Formula  Symmetry  System  Functional  Remark  Result
monoclinic O₂Zr  P2₁/c, monoclinic  Ta_Zr–V_O, charge 0, spin 1/2, on the O site with 4 Zr at a mean 2.21 Å, about C1 symmetry, nucleus: Zr with 6 O at 2.04 to 2.31 Å, 3.32 Å from the atom with the most spin  r²SCAN on HSE06 geometries  not checked against measurements  ⁹¹Zr nuclear quadrupole coupling constant (NQCC) -27.3 MHz
ordered Hf₀.₅Zr₀.₅O₂  Pc, monoclinic  W_Hf–V_O, polar orthorhombic phase, Hf and Zr in alternate (001) planes, charge +1, spin 1/2, on the O site with 2 Hf and 2 Zr at a mean 2.19 Å, about C1 symmetry, nucleus: Zr with 7 O at 2.02 to 2.27 Å, 3.44 Å from the atom with the most spin  HSE  not checked against measurements; the sign means little, as η is near 1  ⁹¹Zr nuclear quadrupole coupling constant (NQCC) -20.0 MHz; asymmetry of the EFG tensor 1
AlN  -  C_N–Zr_Al, charge -1, spin 1/2, about Cs symmetry, nucleus: Zr with 4 N at 2.09 to 2.78 Å and 1 C at 2.14 Å, part of the defect and with the most spin  DD-PBE0 on HSE06 geometries  not checked against measurements  ⁹¹Zr nuclear quadrupole coupling constant (NQCC) -21.9 MHz
zircon-type O₄SiZr  -  point defect P_Si, charge 0, spin 1/2, about Cs symmetry, nucleus: Zr with 8 O at 2.19 to 2.33 Å, with the most spin  DD-PBE0 on HSE06 geometries  not checked against measurements; this charge is never the stable one  ⁹¹Zr nuclear quadrupole coupling constant (NQCC) -55.7 MHz
cubic Y2O3  Ia-3  Ca on Y's site next to Zr on Y's site, charge +1, spin 1/2, on the Y site with 6 O at a mean 2.28 Å and the Y site with 6 O at a mean 2.28 Å, about C1 symmetry, nucleus: Zr with 6 O at 2.07 to 2.22 Å, part of the defect, 5.59 Å from the atom with the most spin  DD-PBE0 on HSE06 geometries  -  ⁹¹Zr nuclear quadrupole coupling constant (NQCC) 26.3 MHz; ∫(ρ↑ − ρ↓) dV over the atom's Voronoi cell 0.000 electrons
α-quartz SiO2  P3221  Zr on Si's site next to interstitial O, charge +1, spin 1/2, about C1 symmetry, nucleus: Zr with 6 O at 1.89 to 2.52 Å, part of the defect, 2.32 Å from the atom with the most spin  PBEsol on HSE06 geometries  -  ⁹¹Zr nuclear quadrupole coupling constant (NQCC) -65.3 MHz; ∫(ρ↑ − ρ↓) dV over the atom's Voronoi cell -0.004 electrons
HfO2  Pca21  Ti on Hf's site next to Zr on Hf's site, charge -2, spin 1, about C1 symmetry, nucleus: Zr with 7 O at 2.03 to 2.35 Å, part of the defect, 3.67 Å from the atom with the most spin  HSE  not checked against measurements; the electron may be partly the host's own  ⁹¹Zr nuclear quadrupole coupling constant (NQCC) 18.4 MHz; asymmetry of the EFG tensor 0.85